(110) surface of germanium with every outermost atom terminated by a single hydrogen atom, etch step (*Ge)(*GeH)2GeH + HF(g) → (*GeH)2GeHF + *GeH (HF breaking the Ge-Ge back bond), 1.36 nm² slab model by r²SCAN+rVV10 -> ZPE correction to the activation energy from the adsorbed state -0.03 eV, ZPE(TS) − ZPE(separated reactants) -0.01 eV, zero-point vibrational energy (ZPVE) correction to the pre-reaction adsorption energy 0.03 eV, ΔE_ZPE for forming the product from the separated reactants 0.00 eV
the reaction AlCpCl2* → AlCpCl* + Cl* on Al/Ir-terminated IrAl(110) by harmonic transition-state theory on rev-vdW-DF2 (remark: this method missed its lab check on barriers; the saddle has no imaginary mode on a rigid slab) -> log10 of the forward rate constant in s⁻¹ at 200 °C 8.8, log10 of the forward rate constant in s⁻¹ at 300 °C 9.4, log10 of the forward rate constant in s⁻¹ at 400 °C 9.8, 300 °C reverse rate constant per site at unit coverages, log10(k/s⁻¹) 9.0, log10 of the fraction of gas-phase collisions with the surface that lead to reaction at 300 °C 0.0
Si(100)-(2×1) with every dimer capped by one OH and one H, the OH groups aligned on one side of the row, Al atom (in AlCl; bonded to Cl, and to 2 O of the surface) of the adsorbed product of the step O-H* + O-AlCl2* → (O)2AlCl* + HCl (earlier: AlCl3 monomer binds at O-H and loses Cl as HCl), surface coverage 0.85 nm⁻² by r²SCAN ΔSCF on r²SCAN+rVV10 geometries (remark: its lab check passed, but had no case like this; its calibration, in a metal, may not carry over; the product may have lower forms) -> Al 2p3/2 core-electron binding energy (CEBE) from the adsorbate-free substrate's vacuum level on a scale anchored to one measured line 79.87 eV
4H-SiC (P63mc) with N on 6.25% of the C sites (3.0×10²¹ cm⁻³), periodic array of neutral dopants, site beside 4 Si (quasi-cubic), at the undoped r2SCAN lattice, site symmetry 3m, no spin-orbit coupling by TASK on r²SCAN geometries (remark: not checked against measurements; another form is close in energy, and other methods may prefer it) -> height of the Fermi level above the conduction band bottom in the undoped crystal with the same free-electron density and a uniform neutralising background 0.613 eV
gas-phase reaction Ru(C2H5)Cp(CO) + SiH3OH → RuH(OSiH3)(C2H5)Cp(CO), second reactant: a molecular model of a lone silanol, in its smallest model; surface modeled: silica by ωB97X-D3(BJ) -> molar activation entropy from infinitely separated reactants along the singlet reaction path at 1 bar and 298 K -178.6 J/(mol K), zero-point energy correction to the activation enthalpy from separated reactants (singlet pathway) -0.7 kJ/mol
wurtzite GaN alloyed with Y at 16.7% of the cation sites, (0001) growth plane, +2% biaxial strain, disorder represented by a single quasi-random Ga40Y8N48 supercell by GGA-PBEsol (remark: the same calculation in r2SCAN+rVV10 missed its lab check) -> high-frequency relative permittivity ε∞ perpendicular to c 6.43, optical dielectric constant along the c-axis 6.47
amorphous InGaZnO4 with a low mass density of 5.24 g cm⁻³, O atom (bonded to 2 In and 1 Ga; 4.00 Å from the defect) at an O vacancy (charge +2; the missing O was bonded to 1 In and 3 Zn; nearest metals In at 2.2 Å, Zn at 2.3 Å, Zn at 2.4 Å, Zn at 2.5 Å and Ga at 3.6 Å) by HSE06 on r²SCAN geometries (remark: such values missed their lab check; a learned potential made the glass; includes a lasting rearrangement of the glass) -> electric quadrupole coupling constant C_Q of the O-17 nucleus 2.29 MHz
bare tungsten(110), reaction [C4H10O3P]* + Mo(PhEt)2 → [C4H10O3P]Mo(PhEt)* + PhEt (Mo(PhEt)2 = bis(ethylbenzene)molybdenum) at a full inhibitor layer of butylphosphonic acid (bound by BuPO3H2 → PC4H10O3* + ½ H2; 5.4 per nm²), less one molecule per cell,, surface cell area 1.48 nm², p = 10 Pa by transition-state theory on r²SCAN+rVV10 (remark: not checked against measurements; from a constrained structure, not a true saddle; the reference layer relaxed to a lower form; with estimated vibrations) -> log10 of the forward prefactor in s⁻¹ at 250 °C, with the adsorbed state as the initial state 11.6, log10[k(250 °C)/s⁻¹] for the adsorbed precursor state reacting -18.0